Calculated properties

Compound, Symmetry, Functional, Shear elastic modulus [GPa], Elastic modulus (E) [GPa], Poisson's coefficient ν, Theoretical density [g/cm³], Bulk modulus under hydrostatic loading [GPa], Universal anisotropy index A^U
tetragonal Ni₄TaP₂, "P4₂/mnm, tetragonal", r2SCAN, 90.0, 240, 0.33, 9.85, 236, 0.14